First-principles data

Crystal; Space group; System; Functional; Remark; Result
(001) Ag8Sn surface; I4/mmm, #139; 6.1 Å thick; HISS; doubtful; density of states within about 0.2 eV of the Fermi level 0.227 states/eV per atom
(100) Np2Rh2In surface; P4/mbm, #127; 3.7 Å thick; PBEsol; -; "density of states within about 0.2 eV of the Fermi level 3.159 states/eV per atom; spin polarisation near the Fermi level 81.83 %"
CaAu2AgAl2; P-3m1; (11-20) surface, 8.9 Å film; r²SCAN+SOC; -; density of states within about 0.2 eV of the Fermi level 0.396 states/eV per atom
(10-10) MgScNi surface; P-62m, #189; 6.1 Å thick; r2SCAN; -; density of states within about 0.2 eV of the Fermi level 0.829 states/eV per atom
(110) NbCr surface; Pm-3m, #221; 4.3 Å thick; r²SCAN+rVV10; -; "density of states within about 0.2 eV of the Fermi level 1.005 states/eV per atom; spin polarisation near the Fermi level -22.88 %; largest spin moment on one atom 2.520 μB"
(110) HfPtCuIn surface; F-43m, #216; 6.8 Å thick; HSE06; doubtful; density of states within about 0.2 eV of the Fermi level 0.549 states/eV per atom
(110) TiRu3RhAl3 surface; P4mm, #99; 6.4 Å thick; HSE06; -; density of states within about 0.2 eV of the Fermi level 0.425 states/eV per atom
Cr3N2; -; (0001) film, about 7 Å thick; PBEsol; -; density of states within about 0.2 eV of the Fermi level 0.954 states/eV per atom